Computed values

compound & space group & case & method & calculated electronic band gap [eV] \\
\hline
MoRu2Ni & Imm2 & (100) surface, 8.1 Å film & DFT (r2SCAN) & 0.00 \\